DD-PBE0 on HSE06 geometries gives a B–S defect pair (B(Ge)–S(Ge)) in Ge (germanium) (at the measured lattice, charge 0, spin 1/2, about Cs symmetry, nucleus: Ge with 4 Ge at 2.42 to 2.44 Å, 2.42 Å from the atom with the most spin) (remark: rough, as it's sensitive to the k-mesh; the isotropic part lacks core polarization) an isotropic hyperfine coupling A_iso of the ⁷³Ge nucleus of -2.36 MHz and a ⁷³Ge axial hyperfine parameter b (defined by A∥ = a + 2b) of -1.77 MHz.